Simulation summary

BaCdO2 (P3121), element: O, temperature: 1200, vacancies: 2 by PET-MAD corrected by r²SCAN+U, by classical dynamics → log10 O self-diffusivity (or upper limit) in MD simulations with a DFT-corrected force field at T = 1200 K and 2% O-site vacancy concentration -6.31 cm²/s, log O-ion conductivity (or upper bound) at 1200 K with 2% O vacancies -0.67 log₁₀ of S/cm
Y3RhSn2 (Pnma), (101) surface by r²SCAN → r2SCAN energy change on adsorption of CH4 without dissociation -0.20 eV